rhombohedral Li3NbS3Se in R3m was studied in hybrid DFT (HSE06) (remark: doubtful), where its hole mass (harmonic mean over directions) equals 2.028 m_e.